[PW6B95-D3(BJ)//ωB97X-D3(BJ)] the gas-phase abstraction RhH(PF3)4 + H → Rh(PF3)4 + H2 (remark: the same calculation in ωB97M-V missed its lab check on activation energies): activation enthalpy at 298 K (from separated reactants, doublet path) = -3.4 kJ/mol